| Compound | Symmetry | Theory | Result |
|---|---|---|---|
| Ra2YCo3O7 | P2/m, No. 10 | r²SCAN+U | dNN(Co–O) 1.87 Å; dNN(Y–O) 2.42 Å; dNN(Ra–O) 2.80 Å |
| Mn2FeNiN | P4/mmm, No. 123 | r2SCAN meta-GGA | dNN(Fe–N) 1.90 Å; dNN(Mn–N) 1.95 Å; dNN(Mn–Ni) 2.72 Å |
| Nb3Fe8Rh | P3m1, No. 156 | r2SCAN meta-GGA | first-neighbor distance r(Fe–Fe) 2.38 Å; dNN(Nb–Fe) 2.72 Å; dNN(Fe–Rh) 2.75 Å |
| EuAu2GeSi | I4mm, No. 107 | r2SCAN meta-GGA | dNN(Ge–Si) 2.39 Å; dNN(Au–Si) 2.53 Å; dNN(Eu–Ge) 3.31 Å |